First-principles data

PBEsol on HSE06 geometries gives the As–Sc complex (AsN–ScGa) in GaN (gallium mononitride) (charge +2, spin 1, about Cs symmetry, nucleus: Ga with 4 N at 1.95 to 1.96 Å, 3.51 Å from the atom with the most spin) (remark: the isotropic part lacks core polarization) a ⁶⁹Ga isotropic hyperfine coupling of -10.1 MHz and an axial hyperfine coupling constant b of ⁶⁹Ga (with A∥ = a + 2b) of -0.54 MHz.
DD-PBE0 on HSE06 geometries predicts that Ir on Ga's site in β-Ga2O3 (C2/m) (charge +1, spin 1/2, on the Ga site with 6 O at a mean 2.00 Å, about Cs symmetry, nucleus: Ga with 4 O at 1.82 to 1.91 Å, 3.36 Å from the atom with the most spin) (remark: the isotropic part lacks core polarization) has a ⁶⁹Ga isotropic hyperfine coupling of 30.5 MHz and an axial hyperfine coupling constant b of ⁶⁹Ga (with A∥ = a + 2b) of 3.11 MHz.